Calculated properties

## BiIn<sub>2</sub>Pd<sub>4</sub>SbZr<sub>4</sub> in I-4, +0.5% isotropic strain within the (001) plane
hybrid DFT (HSE06) results
computed E<sub>g</sub>^dir: 0.646 eV
strain energy per atom: 0.561 meV atom⁻¹
average in-plane stress (tensile positive): 0.950 GPa